First-principles data

revTPSS predicts that a neutral K-site vacancy in RuLaK2O6 (space group Fm-3m, No. 225) (30-atom cell, from the pure elements) (remark: doubtful: it includes the strain energy of another functional's geometry) has a ΔE_f of 3.74 eV.

r²SCAN gives the (110) surface plane of Ni2P2O7 (nickel diphosphate) (space group C2/m, No. 12) (9.9 Å film) (remark: not the ground state) an ionization energy of 7.00 eV.

GGA-PBEsol predicts that the (100) Rh3FeSc4 surface (space group I4/mmm, No. 139) (8.9 Å film) has a surface formation energy of 1.96 J/m^2.

GGA-PBEsol gives Ag5Pd2 (space group C2/m, No. 12) an atomic volume of 16.0 Å3/atom.

r2SCAN+rVV10 gives the (100) Ti2FeSi2 surface (space group P4/mbm, No. 127) (6.0 Å film) (remark: doubtful) a magnetic moment per atom of 0.29 μB per atom.

PET-OMat-S (machine-learned potential) predicts that Sn2Zn2Ag3CuS8 (space group P1, No. 1) has a polycrystalline transverse sound velocity of 1.976 km/s and a θ_D from the mean sound velocity of 233.1 K.

r²SCAN gives the (110) Al5Ni2CoRu2 surface (space group P4/mmm, No. 123) (4.2 Å film) a WF of 4.77 eV.

HSE predicts that a slab cut parallel to the (110) plane of Au8Sb (about 13 Å thick, with Ag for the outermost Au) has a DOS within ~0.2 eV of E_F of 0.277 states/eV per atom.

HSE predicts that Zn5CdS6 (space group Cm, No. 8) has a calculated largest energy gap near the Fermi level of 3.079 eV and a calculated HOMO-LUMO energy gap ΔE_HL of 3.079 eV.

HSE gives Sr3As2 (strontium arsenide) (space group P-3m1, No. 164) a calculated largest energy gap near the Fermi level of 1.140 eV and a calculated HOMO-LUMO energy gap ΔE_HL of 1.140 eV.

HSE gives the (100) Ga4InAsSb4 surface (space group Imm2, No. 44) (4.3 Å film) a calculated smallest valence-to-conduction band gap at the same k-point of 1.909 eV.

GGA-PBEsol predicts that a Mn dopant on a Sn site in Sr2SnO4 (strontium orthostannate) (space group P42/ncm, No. 138) (1 in 4) has a lattice parameter along the a axis of 5.602 Å, a c-axis length of 12.63 Å, a ⟨d⟩ from the doped site to its 6 NNs of 1.910 Å and a volume change per atom of -4.246 %.